| crystal | space group | case | theory | remark | result |
|---|---|---|---|---|---|
| Si0.5Ge0.5(100)-(2×1), with one H on each dimer atom, after adsorbing 3.3 HCl per nm² | - | 1.23 nm² cell | HSE06//r2SCAN+rVV10 | a rebuilt layer, which a real surface needn't reach; one random arrangement of the alloy; r2SCAN+rVV10 missed its lab check on level shifts | shift of the vacuum level from the unmodified surface (against the potential deep in the slab) 0.50 eV |
| Si3Ge (P-4m2) with Sn on 4.17% of the Si sites (1.5×10²¹ cm⁻³) | - | ordered alloy, periodic array of neutral dopants, site beside 2 Si and 2 Ge, at the undoped r2SCAN lattice, site symmetry mm2 | r²SCAN | not checked against measurements; another form is close in energy, and other methods may prefer it | mean nearest-neighbor distance of Sn 2.547 Å; shortest nearest-neighbor distance of Sn 2.532 Å; longest nearest-neighbor distance of Sn 2.562 Å; displacement of Sn from the lattice site 0.00 Å; mean nearest-neighbor distance of the replaced atom in the undoped host 2.379 Å; mean linear lattice strain if the cell were freed 0.614 % |
| β-Si3N4(0001) terminated with 6.0 NH2/nm² and 6.0 NH/nm² | - | etch step (*N)2(*NH)SiF + H2O(g) + H2O(g) → (*N)2SiF(OH)···*NH2 + H2O(g) (H2O adding across the Si-N back bond (to *NH), with a second H2O as the proton's relay), A = 1.50 nm² per surface cell | transition-state theory on ωB97M-V//r2SCAN+rVV10 with a CCSD(T) cluster correction | r2SCAN+rVV10 missed its lab check on barriers; a lower path may exist | log10 of the rate constant of crossing the barrier in s⁻¹ (from the adsorbed state, 25 °C) -19.3; log10 of the rate constant of crossing the barrier in s⁻¹ (from the adsorbed state, 250 °C) -6.2; log10 of the rate constant of crossing the barrier in s⁻¹ (from the adsorbed state, 600 °C) 0.8 |
| perovskite BaTiO3 with 6 Ca for Ba in 8 formula units | - | one quasi-random cell, stress-free | HSE06 on r2SCAN+rVV10 geometries | not checked against measurements; the perovskite cell's tilts and polarity may come from its cation order | energy relative to 0.25 perovskite BaTiO3 + 0.75 perovskite CaTiO3 106.3 meV per formula unit |
| a-InGaZnO4 cooled at a rate of 3 × 10¹² K/s | - | O atom (bonded to 2 In and 1 Zn; 3.03 Å from the defect) at an O vacancy holding one H (charge +1; as H on metal; the missing O was bonded to 2 In and 1 Ga; nearest metals Ga at 1.8 Å, In at 2.0 Å, In at 2.4 Å, Zn at 3.2 Å and Zn at 3.3 Å) | LAK on r2SCAN geometries | such values missed their lab check; a learned potential made the glass | quadrupole coupling C_Q of ¹⁷O 5.38 MHz |
| ditantalum nitride | P-3m1 | - | PBEsol | not checked against measurements | Fermi surface area summed over both spins 30.1 Å⁻²; mean Fermi velocity 7.82 ×10⁵ m/s; density of states at the Fermi level 0.349 states/(eV atom) |
| isolated neutral Si–Os diatomic system | - | lowest electronic state found, relative to the separated-atom limit | scalar-relativistic Hartree-Fock | not checked against measurements | interaction energy (0.25 Å apart) 9918.8 eV; interaction energy (0.3 Å apart) 6329.2 eV; interaction energy (0.35 Å apart) 4245.8 eV; interaction energy (0.4 Å apart) 2957.4 eV; interaction energy (0.45 Å apart) 2101.2 eV; interaction energy (0.5 Å apart) 1515.2 eV |
| NO adsorbed on the Co/Si termination of CoSi(100) | - | - | r2SCAN+rVV10//rev-vdW-DF2 | the same calculation in rev-vdW-DF2 missed its lab check; the slab's lower magnetic state isn't used | adsorption energy (negative if bound) -2.53 eV; formation energy (against NH3(g), H2O(g) and H2(g)) 1.93 eV |
| MoO2Br adsorbed on the Mo (110) facet | - | - | detailed balance with unit sticking on optB88-vdW//rev-vdW-DF2 | the same calculation in rev-vdW-DF2 missed its lab check on binding energies; some starts fell apart, so it may be short-lived | log10 of the desorption rate constant in s⁻¹ (200 °C) -40.0; log10 of the desorption rate constant in s⁻¹ (300 °C) -29.8; log10 of the desorption rate constant in s⁻¹ (400 °C) -22.6 |
| interstitial H in amorphous In-Ga-Zn oxide (In:Ga:Zn = 2:3:1) | - | 174-atom sample no. 2, Fermi level at the conduction band minimum, against ½H2 | HSE06 (relaxed in HSE06) | a learned potential made the glass; the activation energy is too high, to judge by measurements | lowest formation energy plus long-range migration barrier (charge +1) 0.19 eV |
| dissociative electron capture by gaseous CoOCl2 to give CoCl2 + O⁻ | - | - | ωB97M-V//ωB97X-D3(BJ) | not checked against measurements; unsure, as CCSD(T) disagrees | thermochemical threshold energy at 0 K -0.18 eV |
| aluminum nitride | P6_3mc | ordered alloy with Ge substituting for 1 of 8 Al atoms, wurtzite, charge-neutral Al7GeN8 supercell, space group P3m1, uniaxial tension along [0001], other stress components relaxed | r²SCAN | run without spin, though a magnetic state lies lower at the highest stress | strain energy (at 13.8% tensile strain) 159.2 meV/atom; strain energy (at 14.4% tensile strain) 171.7 meV/atom; strain energy (at 14.7% tensile strain) 173.2 meV/atom |
| isolated neutral Ar–Lu diatomic system | - | lowest unrestricted SCF solution located | scalar-relativistic r2SCAN | - | net number of unpaired spins (1.3 Å apart) 1; net number of unpaired spins (1.4 Å apart) 1; net number of unpaired spins (1.5 Å apart) 1; net number of unpaired spins (1.6 Å apart) 1; net number of unpaired spins (1.8 Å apart) 1; net number of unpaired spins (2 Å apart) 1 |
| Mn substituting for Ni at the Σ3 (111)[1-10] symmetric tilt grain boundary in CsCl-type NiAl | - | one solute atom per 0.57 nm² | PBEsol | not checked against measurements | segregation energy from a substitutional site in bulk NiAl (negative if bound) (most stable site) -0.28 eV |
| undercoordinated As atom with a dangling bond and back bonds to two Ga and one In near the interface between Al2O3 and (110) In0.5Ga0.5As | - | 0.6 Å into the In0.5Ga0.5As from interface 1, the upper (110) face of In0.5Ga0.5As against Al2O3, Fermi level at the VBM of In0.5Ga0.5As, against H2 molecules | HISS | one site in one model; the defect moves or rebonds away from this site; not checked against measurements | formation energy from the H-passivated site (charge -1) 0.08 eV |
| amorphous SiO2 film on amorphous InGaZnO4 | - | In atom (bonded to 6 O at 2.11 to 2.26 Å; 2.5 Å from the defect's centre; 6.5 Å into the amorphous InGaZnO4 from the interface) at an O vacancy with added H (charge +3; 6.3 Å into the amorphous InGaZnO4 from the interface) in a stack | r2SCAN ΔSCF on HSE06 geometries | atoms' shifts narrowly missed their lab check; one small model of the interface; includes a wider rearrangement of the stack; atoms move off their sites; the passivant doesn't stay bonded at the defect | core-level In 3d binding-energy shift (relative to the mean line inside the amorphous InGaZnO4 without the defect) 0.86 eV |